DFT results

* monoclinic CuGaSeS (#9): r2SCAN elastic modulus c11 132 GPa, elastic modulus c12 35.5 GPa, elastic modulus c13 62.9 GPa, elastic modulus c22 132 GPa, elastic modulus c23 63.0 GPa, elastic modulus c33 107 GPa
* monoclinic NaAlF5 (#15): HSE06 calculated band gap 0.7 eV
* orthorhombic CaCoHf2N4 (#63): r2SCAN Co spin moment magnitude (with SOC) 1.84 μB
* Zr3Ir2AuZn3 (P-62m): r2SCAN interband ε2 at 0.5 eV 121, interband ε2 at 0.75 eV 66, interband ε2 at 1 eV 28, interband ε2 at 1.25 eV 19, interband ε2 at 1.5 eV 16, interband ε2 at 2 eV 24
* orthorhombic RaMnF4 (#36): r2SCAN+U net magnetic moment μ 0.0 Bohr magnetons per atom
* tetragonal GeO (#87): r2SCAN+rVV10 shifted to the HSE06 gap calculated absorption onset relative to the band gap 0.29 eV, direct-transition absorption onset at α = 10 × 10⁴ cm⁻¹ 3.45 eV, α_dir(589 nm) 0.00 per μm, ideal solar cell efficiency η (thickness L = 0.5 μm, direct absorption) 10.4 %
* monoclinic Y4CNS2 (#10): r2SCAN electric field gradient Vzz at C 0.28 ×10²¹ V/m², EFG asymmetry (C) 0.58, electric field gradient Vzz at N -0.41 ×10²¹ V/m², EFG asymmetry (N) 0.26, absolute value of the nuclear quadrupole coupling constant of nitrogen 0.203 MHz, position of the highest-frequency peak in the nitrogen NQR spectrum 0.166 MHz
* LaZnB5O10 (P21/c): r2SCAN shear modulus G 74.0 GPa, Young's modulus 192 GPa, Poisson's ratio 0.30, density ρ 4.36 g/cc, inverse volume compressibility 158 GPa, universal anisotropic index 0.57
* triclinic ordered Ba0.5Ca0.5O2 (#2): r2SCAN ΔE(VB1–VB2) 0.02 eV
* tetragonal Sc8GaS4 (#87): r2SCAN bare Drude plasma energy 2.01 eV, smallest eigenvalue of the unscreened plasma frequency tensor 1.80 eV, lowest plasmon energy ħω_pl 16.91 eV, plasmonic figure of merit −ε′/ε″ at 633 nm 0.00, absorptance averaged over the solar spectrum in the opaque limit 49 %, luminous transmittance of a 10 nm thick film 37 %
* triclinic C22H15NOS (#2): r2SCAN+rVV10 shifted to the HSE06 gap refractive index extrapolated to infinite wavelength 2.01, high-frequency relative permittivity 4.05, refractive index at 589 nm 2.22, birefringence in the long-wavelength limit 0.669, Δn at 589 nm 1.031, direct-transition absorption onset at α = 1 × 10⁴ cm⁻¹ 2.71 eV
* orthorhombic YMo3B7 (#62): r2SCAN 4d orbital population per Y atom (occupied states) 2.0, centre of gravity of the occupied Y 4d states with respect to the Fermi energy -3.61 eV, 4d orbital population per Mo atom (occupied states) 5.1, centre of gravity of the occupied Mo 4d states with respect to the Fermi energy -3.81 eV, 2p orbital population per B atom (occupied states) 2.4, centre of gravity of the occupied B 2p states with respect to the Fermi energy -5.47 eV
* C6H9N3O2 (P21): r2SCAN+rVV10 minimum H–N interatomic distance 1.04 angstrom, minimum C–H interatomic distance 1.08 angstrom, minimum C–O interatomic distance 1.25 angstrom, minimum C–N interatomic distance 1.32 angstrom, nearest-neighbour spacing d(C–C) 1.37 angstrom
* MgNiRhSn (F-43m): r2SCAN volume per atom 15 Å³/atom
* CaPd2GaGe (P4/nmm): r2SCAN bulk modulus B 97 GPa
* hexagonal FeNi6Rh (#187): r2SCAN local magnetic moment on Fe 3.23 μB, local magnetic moment on Rh 0.91 μB
* orthorhombic Ca3Cu4Ge4 (#71): r2SCAN volume-normalised absorption cross-section of a small spherical particle in water over 400–700 nm 23 μm²/μm³, volume-normalised absorption cross-section of a small spherical particle in water over 700–1350 nm 10 μm²/μm³
* tetragonal Ca2YbAsCl3 (#123): r2SCAN+rVV10 volume per atom 26 Å³/atom
* hexagonal Zr3Rh2CuAl3 (#189): r2SCAN interband ε2 at 0.5 eV 17, interband ε2 at 0.75 eV 28, interband ε2 at 1 eV 49, interband ε2 at 1.25 eV 43, interband ε2 at 1.5 eV 36, interband ε2 at 2 eV 26
* tetragonal Co5Sn7 (#107): r2SCAN elastic modulus c11 200 GPa, elastic modulus c12 74.1 GPa, elastic modulus c13 41.2 GPa, elastic modulus c33 178 GPa, elastic modulus c44 53.8 GPa, elastic modulus c66 86.3 GPa
* orthorhombic Cs2HgTiS4 (#70): r2SCAN+rVV10 5p orbital population per Cs atom (occupied states) 6.0, VBM-referenced center of mass of the occupied Cs 5p partial DOS -7.47 eV, 5d orbital population per Hg atom (occupied states) 9.9, VBM-referenced center of mass of the occupied Hg 5d partial DOS -6.25 eV, 3d orbital population per Ti atom (occupied states) 2.7, 3p orbital population per S atom (occupied states) 4.9
* rhombohedral Na2PbUO6 (#146): r2SCAN conduction-band effective mass 2.00 m₀
* Au3Sn2Bi2 (C2/m): r2SCAN+rVV10 interband ε2 at 0.5 eV 68, interband ε2 at 0.75 eV 47, interband ε2 at 1 eV 42, interband ε2 at 1.25 eV 43, interband ε2 at 1.5 eV 38, interband ε2 at 2 eV 25
* tetragonal Mg2IrAg (#123): r2SCAN interband ε2 at 3 eV 13, interband ε2 at 5 eV 3.8